[PBE0-D3(BJ)/SMD//B3LYP-D4] cleavage of the Si–O bond by HF in water for the Si(OH)F2-OSiH3 cluster model of SiO2, 6 additional explicit water molecules, 1 M etchant, associative mechanism (remark: this method missed its lab check): Gibbs free energy of the reactant complex relative to the separated reactants at 25 °C = 15.1 kJ mol⁻¹, Gibbs energy of activation Δ‡G for TS1 measured from the isolated reactants (formation of the Si-F bond, 25 °C) = 33.1 kJ mol⁻¹, Gibbs energy change from the separated reactants to the first intermediate (adduct) at 25 °C = 4.8 kJ mol⁻¹, ΔG of the second intermediate vs. separated reactants (adduct, 25 °C) = 32.7 kJ mol⁻¹, free energy of the third transition state (Si-O bond breaking) with respect to the isolated reactants at 25 °C = 42.7 kJ mol⁻¹, ΔG of the product complex vs. separated reactants (25 °C) = 20.3 kJ mol⁻¹
[r2SCAN + T-matrix and Boltzmann transport] bixbyite indium oxide in Ia-3, substitutional Cr impurity at the In site, In site with C2 symmetry, neutral charge state, 3 unpaired electrons, defect concentration 1×10²⁰ cm⁻³ (remark: this method missed its lab check; leaves out scattering by the defect's spin or reorientation): mode-averaged phonon-defect scattering rate at 0.5 THz with only the interatomic force constants (IFCs) perturbed = 0.0036 ns⁻¹, mode-averaged phonon-defect scattering rate at 1 THz with only the interatomic force constants (IFCs) perturbed = 0.063 ns⁻¹, mode-averaged phonon-defect scattering rate at 1.5 THz with only the interatomic force constants (IFCs) perturbed = 0.36 ns⁻¹, mode-averaged phonon-defect scattering rate at 2 THz with only the interatomic force constants (IFCs) perturbed = 1.4 ns⁻¹, mode-averaged phonon-defect scattering rate at 3 THz with only the interatomic force constants (IFCs) perturbed = 9.5 ns⁻¹, mode-averaged phonon-defect scattering rate at 4 THz with only the interatomic force constants (IFCs) perturbed = 17 ns⁻¹
[r2SCAN+rVV10] ordered GeSe0.75S0.25 in P-1, substitutional Nb impurity at the Ge site, ordered alloy, Wyckoff 2i, site coordination 1 S + 2 Se, d_avg = 2.53 Å: Bader charge of the Nb atom in charge state +2 = 1.60 e, Bader charge of the Nb atom in charge state +1 = 1.44 e, Bader charge of the Nb atom in charge state 0 = 1.26 e, Bader charge of the Nb atom in charge state -1 = 1.21 e, Bader charge of the Nb atom in charge state -2 = 1.16 e
[rev-vdW-DF2] a bilayer of ZrSSe (S-Zr-Se from the bottom) on ZrS2 in AbC CbA stacking, sites lettered from the bottom, anions in capitals, strained to a common lattice (remark: not checked against measurements; sensitive to the choice of valence shells): relative stacking energy (AbC AcB set to zero) = 59.07 meV per unit cell, interlayer spacing d (between the facing atomic planes) = 3.444 Å
[binary-encounter-Bethe (BEB) theory on G0W0 levels//ωB97X-D3(BJ)] gaseous CoOBr, name: bromooxocobalt (remark: not checked against measurements): total ionisation cross section σ_ion for 100 eV electrons = 8.74 Å², total ionisation cross section σ_ion for 200 eV electrons = 7.40 Å², total ionisation cross section σ_ion for 500 eV electrons = 4.69 Å², total ionisation cross section σ_ion for 1000 eV electrons = 2.96 Å²
[PBE0-D3(BJ)//ωB97X-D3(BJ)] entrance-channel complex of the gas-phase MoH2Cl2 + BH3 → MoH3Cl + BH2Cl exchange reaction, triplet multiplicity (remark: not checked against measurements): relative enthalpy ΔH at 298 K (isolated reactants taken as zero) = -174.2 kJ mol⁻¹
[r2SCAN+rVV10] single quintuple layer of Ga2S2Se in the α-In2Se3 type with S-Ga-Se-Ga-S atomic sheets from the bottom, in a form with sixfold metals and the middle anion off-centre, on its own relaxed lattice (remark: not checked against measurements): ΔE relative to the polar phase = 115.18 meV per 5-atom cell
[RPBE//r2SCAN+rVV10] amorphous InGaZnO4 with 6.9 OH per nm², reaction O-H* + ZnMe2 → O-ZnMe* + CH4 (first ligand exchange), 1.16 nm² cell (remark: r2SCAN+rVV10 missed its lab check on barriers; one patch of a glass that a learned potential made): activation energy from the adsorbed state = 0.56 eV, TS energy relative to isolated reactants = 0.82 eV, reverse energy barrier from the product state before desorption = 1.41 eV, overall barrier height including desorption, max(E_j − E_i) over all states i and later states j = 0.82 eV
[PBEsol on HSE06 geometries] β-silicon carbide, substitutional Al impurity at the Si site neighboring a C-on-Si antisite defect, 3C polytype, charge 0, spin 1/2, about Cs symmetry, nucleus: Al with 4 C at 1.95 to 2.19 Å, part of the defect, 2.19 Å from the atom with the most spin (remark: the isotropic part lacks core polarization): isotropic hyperfine parameter a for ²⁷Al = -13.6 MHz, ²⁷Al anisotropic hyperfine constant b (A∥ = a + 2b) = 8.39 MHz
[r2SCAN meta-GGA] osmium monosilicide (OsSi) in Pm-3m, freestanding 3.95 nm thick membrane with (110) surface orientation, made, 19-monolayer film, J ∥ [001], 300 K (remark: not checked against measurements): ballistic electrical conductance per unit width with a rigid -0.2 eV shift of the Fermi level = 25.1 G₀/nm, ballistic electrical conductance per unit width with a rigid -0.1 eV shift of the Fermi level = 23.9 G₀/nm, ballistic electrical conductance per unit width with a rigid +0.1 eV shift of the Fermi level = 23.1 G₀/nm, ballistic electrical conductance per unit width with a rigid +0.2 eV shift of the Fermi level = 24.0 G₀/nm
[HISS] O vacancy with added Se near the amorphous SiO2/amorphous InGaZnO4 interface, 1.3 Å deep in a-InGaZnO4, measured from interface 1 (remark: one site in one model; a lower structure may be missing; includes a wider rearrangement of the stack; not checked against measurements): energy released on binding a free Se atom, with the defect in charge state +2 both before and after = 1.42 eV
[rev-vdW-DF2] dissociation of adsorbed CHCNH into adsorbed CCNH and H on Pt(111) (remark: this method missed its lab check): E_a from the adsorbed reactant = 0.84 eV
[LAK on r2SCAN geometries] amorphous Ga-Zn oxide (Ga:Zn = 1:1), O atom (bonded to 2 Ga and 1 Zn at 1.83 to 1.99 Å), defect-free, quenched sample 4 (remark: such values missed their lab check; a learned potential made the glass; the sign means little, as η is near 1): ¹⁷O quadrupole coupling constant (C_Q) = -4.49 MHz
[LAK on r2SCAN geometries] amorphous indium gallium zinc oxide with an atomic ratio of In:Ga:Zn = 1:4:1, O atom (bonded to 1 In, 2 Ga and 1 Zn; 2.75 Å from the defect) at an O vacancy holding two H (charge +2; as one H on metal and a hydroxyl; the missing O was bonded to 3 Ga and 1 Zn; nearest metals Ga at 1.8 Å, Ga at 2.0 Å, Ga at 2.4 Å, Zn at 2.7 Å and Ga at 3.5 Å) (remark: such values missed their lab check; a learned potential made the glass): ¹⁷O quadrupole coupling constant (C_Q) = -2.55 MHz
[rev-vdW-DF2] β-Si3N4(0001) with 6.0 NH2/nm² and 6.0 NH/nm², band of the Hf-N stretch of N bonded to two C and Hf (mixed with the skeletal bend at N bonded to two C and Hf; one mode per cell) at the reacting site after the step N-Hf(NH2)(NMe2)2* + NH3 → N-Hf(NH2)2(NMe2)* + HNMe2 (earlier: Hf(NMe2)4 binds at N-H and loses NMe2 as HNMe2, then NH3 replaces the grafted group's NMe2 with NH2, releasing HNMe2), lateral cell size 1.5 nm² (remark: the product may have lower forms): average bond length for the stretching mode = 2.074 Å
[r2SCAN+rVV10//rev-vdW-DF2] CH3N(CH3)CHCH2 adsorbed on the (10-11) facet of Ni2Al3 with Al as the terminating layer (remark: the same calculation in rev-vdW-DF2 missed its lab check): E_ads (negative if bound) = -2.39 eV, formation energy relative to CH4(g), NH3(g) and H2(g) = 2.58 eV
[DFT-LDA] In2SSe2 monolayer, α-In2Se3 structure, sulfur-indium-selenium-indium-selenium from the bottom, the polar form is the one with its fourfold metal below, in a form with sixfold metals and the middle anion off-centre, on its own relaxed lattice (remark: not checked against measurements): ΔE relative to the polar phase = -80.75 meV per 5-atom cell
[PBEsol (partly with r2SCAN force constants) + T-matrix and Boltzmann transport] baddeleyite-type hafnium oxide, substitutional Mn impurity at the Hf site, within the relaxation time approximation at 300 K, 1 × 10^20 defects per cm^3, each with charge -2 and 5 unpaired electrons, no scattering by free carriers (remark: the same calculation in r2SCAN missed its lab check on dopants that give free carriers; the defect's scattering is probably a little low; leaves out scattering by the defect's spin or reorientation; the host's anharmonic force constants fit less well than usual): vibrational frequency below which modes carry 50% of the phonon heat flux = 2.1 THz, cutoff phonon mean free path for 50% accumulation of κ_lat = 38 nm
[r2SCAN ΔSCF on r2SCAN+rVV10 geometries] bare Ru(0001), C atom (bonded to 3 H and C, and to Ru of the surface) of intact adsorbed Ru(acac)3, coverage 0.63 per nm² (remark: not checked against measurements; partly dissociated, with a bond stretched by over 18%): XPS chemical shift of C 1s vs. C bonded to 4 H in CH4(g) (adsorbate-free surface work function added) = -0.87 eV, initial-state C 1s binding energy shift (vs. C bound to 4 H in gaseous CH4, work function of the adsorbate-free surface added) = 2.78 eV, final-state (FS) term of the C 1s CLS (ref. C bound to 4 H in CH4 gas, adsorbate-free surface WF added) = -3.65 eV
[r2SCAN meta-GGA] α-alumina in R-3c, substitutional Be impurity at the Al site, total spin moment of 1 μB in the 0 charge state and 0 μB in the -1 charge state (remark: this method missed its lab check): transition level ε(0/1-) measured from the VBM = 0.55 eV, transition level ε(0/1-) measured down from the CBM = 6.60 eV
[HSE06 hybrid DFT] diamond cubic silicon, substitutional Tc, total spin moment of 2 μB in the +1 charge state and 1 μB in the 0 charge state (remark: such values missed their lab check): lattice relaxation energy in charge state +1, starting from the relaxed structure of charge state 0 = 0.07 eV, Huang–Rhys factor S for relaxation in charge state +1 from the geometry of charge state 0 = 2.1, effective phonon frequency ħΩ for charge state +1 in the +1/0 configuration coordinate diagram = 35 meV, lattice relaxation energy in charge state 0, starting from the relaxed structure of charge state +1 = 0.08 eV, Huang–Rhys factor S for relaxation in charge state 0 from the geometry of charge state +1 = 2.2, effective phonon frequency ħΩ for charge state 0 in the +1/0 configuration coordinate diagram = 37 meV
[r2SCAN ΔSCF on HSE06 geometries] SiO2-covered Si(001) (model #3), O atom (bonded to 2 Si at 1.62 to 1.63 Å with an angle of 146°; 2.3 Å from the defect's centre; 4.5 Å into the amorphous SiO2 from the interface) at an O vacancy (charge 0; 5.6 Å into the amorphous SiO2 from the interface) in a stack (remark: atoms' shifts narrowly missed their lab check; one small model of the interface): O 1s core-level shift with respect to the mean binding energy in the interior of a-SiO2 without the defect = -0.33 eV
[ωB97M-V/SMD//B3LYP-D4] the aqueous oxidation of the Ge-Si bond of GeH(OH)2-SiH3 (a cluster model of SiGe) by H2O2 with HCl, 3 further explicit waters, etchant at 1 mol/L, its parts already together, multistep oxidation (remark: this method missed its lab check): ΔG of the product complex vs. separated reactants (25 °C) = -453.0 kJ mol⁻¹
[DFT (PBEsol)] polar orthorhombic (Pca21) HfO2 with Sn on 6.25% of the cation sites, ε_biax = 0%, (001) film, one Hf30Sn2O64 SQS, monodomain, axes: 1 long, 3 along P (P = 0 in fluorite) (remark: not checked against measurements): elastic stiffness constant C44 = 91 GPa, elastic stiffness constant C55 = 86 GPa, elastic stiffness constant C66 = 130 GPa
[r2SCAN meta-GGA] F-43m phase of GaAs with P-for-As substitution at 6.25% of the As positions (doping level 1.4×10²¹ cm⁻³), neutral dopants on a regular lattice, r2SCAN cell of the dopant-free crystal, SOC off (remark: not checked against measurements): conduction band energy at the L point with respect to the CBM in the pristine host = 0.411 eV, dopant-induced change in the L-valley offset from the conduction band edge = -0.009 eV
[r2SCAN-D4//ωB97X-D3(BJ)] NbI5 + (CH3)2NNH2 → Nb(CH3N(CH3)NH)I4 + HI (protonolysis, gas phase) (remark: the same calculation in ωB97M-V missed its lab check on activation energies; part of the path wasn't followed, so the barrier may be higher): Δ‡H at 298 K (singlet PES, referenced to separated reactants) = -9.2 kJ mol⁻¹
[ωB97M-V/SMD//B3LYP-D4 with no outer waters] aqueous conversion of [Ba(C6H4O2)(H2O)6] (distorted dodecahedral, singlet, ligand bound by 2 phenolic O) to [Ba(C6H4O2)(H2O)5] (capped trigonal prismatic, singlet, ligand bound by 2 phenolic O), balanced by liquid water; ligand, in any protonation state: catecholate (remark: not checked against measurements): ΔG° at 25 °C = -4.3 kJ mol⁻¹
[rev-vdW-DF2//r2SCAN+rVV10] GaN(0001), 3/4 OH- and 1/4 H2O-terminated at the surface Ga atoms, reaction O-H* + SiH3(NiPr2) → O-SiH3* + HNiPr2 (first ligand exchange), 1.05 nm² slab cell (remark: not checked against measurements; other bonds change too; the polar slab has an unscreened field): reaction energy from separated reactants to separated products = -0.52 eV, energy of reaction from isolated reactants to adsorbed products, before any product desorbs = -0.88 eV, energy required to desorb the gaseous product = 0.36 eV
[r2SCAN+rVV10] charge-compensated Tb-doped tetragonal ZrO2 (P42/nmc) with Tb on 18.8% of cation sites and vacancies on 4.69% of O sites, unstressed, disorder represented by a single Zr26Tb6O61 quasirandom cell (remark: nearer to cubic than to tetragonal): cell volume normalised by the number of cation sites = 34.22 Å^3
[HSE06//r2SCAN+rVV10] rearranged amorphous SiO2 with free OH groups after adsorption of 2.8 HCl/nm², lateral cell area of 1.45 nm² (remark: a rebuilt layer, which a real surface needn't reach; one patch of a glass that a learned potential made): shift of the vacuum level from the unmodified surface, relative to the potential deep in the slab = 0.32 eV
[HSE06 hybrid DFT] interstitial O near the interface of Si4O5N2 on Si(001), 0.5 Å into the amorphous Si4O5N2 from interface 1, bonded to 2 Si at charge 0 (remark: one site in one model; the defect moves or rebonds away from this site): net spin magnetic moment in charge state 0 = 0.00 μB, shortest bond distance from the O atom, to a neighbouring Si, charge state 0 = 1.612 Å, Q(O) from IAO analysis, charge state 0 = -0.91 e
[HSE06 on r2SCAN geometries] amorphous indium gallium zinc oxide with an atomic ratio of In:Ga:Zn = 1:3:6, O atom (bonded to 2 Ga and 1 Zn; to 2 Ga and 2 Zn without the defect; 3.24 Å from the defect) at an O vacancy (charge 0; the missing O was bonded to 1 Ga and 3 Zn; nearest metals Zn at 1.7 Å, Zn at 1.7 Å, Zn at 1.9 Å, Ga at 2.1 Å and Ga at 3.3 Å) (remark: such values missed their lab check; a learned potential made the glass): ¹⁷O quadrupole coupling constant (C_Q) = 4.13 MHz